r2SCAN run on NiGaGe (space group R3̄m, No. 166) finished: modulus of elasticity in shear = 41 GPa, Young's modulus (Y) = 110 GPa
r2SCAN+rVV10 run on CsBiTe₂ (space group P6₃/mmc, No. 194), elements: metals finished: minimum anti-site pair energy = 2.24 eV